DFT results

We ran RPBE on rescaled r2SCAN geometries on cleavage through a sheet of Re on Rh sites in the (111) plane of Rh in Fm-3m (4.0 Re per nm² or 1 per 4 primitive cells of the plane, neutral cell, cut between atomic planes 2.19 Å apart) (remark: not checked against measurements; may be of another magnetic state) and found that its change in the rigid work of separation per Re atom (from the pure crystal's) is 0.73 eV, its peak traction (in rigid separation, estimated at r2SCAN's peak opening) is 32.9 GPa and its relative change in the peak traction (from the pure crystal's, estimated at r2SCAN's peak opening) is 10.2 %.